r2SCAN run on Ga2Ni3Sc [P63/mmc] finished: bulk elastic modulus = 147 GPa
r²SCAN+rVV10 run on In3S2Te2 [C2/m] finished: atomic volume = 26.2 Å^3/atom
r2SCAN run on ScHf2B6 [P6/mmm] finished: shear modulus μ = 244 GPa, Young's modulus = 544 GPa
r2SCAN run on BiMg2O6V (301) [Pnma] finished: ionization potential (IP) = 5.71 eV
HSE06 run on ordered CdSe0.5S0.5 [P3m1] finished: computed band gap E_g = 1.72 eV
r2SCAN run on AlFe2Tb [P-3m1] finished: atomic volume = 16.9 Å^3/atom
r²SCAN+rVV10 run on La5S8Y [I-4] finished: net spin moment = 0.00 μB/atom
DD-RSH-CAM with spin-orbit coupling run on Ge3Mg2O8 [P4332] finished: computed DD-RSH-CAM minimum direct gap minus fundamental gap = 0.06 eV
r2SCAN run on B3Mn5 (100) [I4/mcm] finished: ΔE_ads of undissociated H2O at the r²SCAN level = -0.81 eV
r²SCAN+rVV10 run on BeCd4Te5 [I-4] finished: ρ_calc = 5.74 g/cm^3, formation energy with respect to competing phases = 11 meV atom⁻¹, cohesive energy = 2.65 eV/atom
r²SCAN+rVV10 run on Cd5Se8Tl2 [I-4m2] finished: bulk elastic modulus = 40 GPa
HSE06 run on As3Be2PSi2 [C2] finished: atomic volume = 18.2 Å^3/atom